Formula & Space group & Case & Theory & Remark & Result \\
\hline
Ag4CuNiSn2 & Pm & -2.4% biaxial strain in the (001) plane & PBE & - & volume 17.4 Å³/atom \\
ScSbSeTe$_{2}$ & - & 2D form, biaxially strained in plane by -1.2% & HSE06 & doubtful & electron affinity 4.60 eV \\
Cd$_{2}$Ga$_{2}$O$_{5}$ & P$\bar{3}$m1 & under an applied pressure of 4 GPa & r²SCAN & - & computed band gap 1.15 eV \\
SnGeSi$_{6}$ & P$\bar{4}$2m & - & GFN1-xTB (tight binding) & without LO-TO splitting & top optical phonon 445 cm-1 \\